When BaSrTiRuO6 in F-43m (+3% axial strain in the [111] direction) is calculated with HSE06, the magnetic moment is 0.2 μB per atom.
When TiCo8 in I4/mmm (-2.4% axial strain in the [001] direction) is calculated with mBEEF (remark: doubtful), the magnetic moment is 1.3 μB per atom.
We ran LDA on 2H-VTe2 in P63/mmc (on the lattice of TaTe2) and found that its magnetic moment is 0.3 μB per atom.
We ran HSE12 on Cs2LiRuC6N6 in Fm-3m and found that its magnetic moment is 0.1 μB per atom.
We ran r²SCAN on EuNiSi3 in I4mm (using the EuNiGe3 cell parameters) and found that its magnetic moment is 1.3 μB per atom.
When Au4MnSe4 in I-42m (using the Au4MnTe4 cell parameters) is calculated with r²SCAN, the magnetic moment is 0.4 μB per atom.
We ran PBEsol on Ce2CoNiN in P4/mmm and found that its magnetic moment is 0.2 μB per atom.
When FePd3Ni4 in I4/mmm is calculated with HISS, the magnetic moment is 1.0 μB per atom.
We ran r²SCAN on Co4Pd3Cu in Immm and found that its magnetic moment is 1.1 μB per atom.
When CaIrRhO6 in P-31m is calculated with SOGGA, the magnetic moment is 0.2 μB per atom.
We ran r²SCAN on ZrCo2Ga Heusler alloy ((001)-plane biaxial strain: +2%, cell clamped out of plane) and found that its magnetic moment is 0.3 μB per atom.
We ran r²SCAN on La2CrCu3P4 in P-4m2 (using the La2CrIr3P4 cell parameters) and found that its magnetic moment is 0.5 μB per atom.
We ran LDA on MoCo3 in Pmmn and found that its magnetic moment is 0.2 μB per atom.
We ran PBEsol on UAs2 (uranium diarsenide) in Pnma ((100)-plane biaxial strain: +3.6%, cell clamped out of plane) and found that its magnetic moment is 0.7 μB per atom.
We ran rVV10 on CrPd8 in I4/mmm (spins antiparallel between neighbouring (110) planes) and found that its magnetic moment is 0.0 μB per atom.
When NpSbTe in P4/nmm is calculated with HSE06, the magnetic moment is 1.3 μB per atom.
When U2TlSe6 in Immm is calculated with r²SCAN, the magnetic moment is 0.5 μB per atom.
We ran r²SCAN on Mn2VS4 in C2/m and found that its magnetic moment is 1.6 μB per atom.
When AgCo4 in I4/m is calculated with r²SCAN, the magnetic moment is 1.5 μB per atom.
We ran PBEsol on Ta2W3Co4 in P-3m1 and found that its magnetic moment is 0.8 μB per atom.
We ran r²SCAN on RbMnC3N3 in Fm-3m (using the CsMnC3N3 cell parameters) and found that its magnetic moment is 0.1 μB per atom.
We ran PBEsol on TiIrCoCu in F-43m and found that its magnetic moment is 0.1 μB per atom.
We ran WC on CrVMoN3 in P3m1 (using the CrVZrN3 cell parameters) (remark: doubtful) and found that its magnetic moment is 0.2 μB per atom.
When MnFe3B4 in Pmm2 is calculated with r²SCAN, the magnetic moment is 1.0 μB per atom.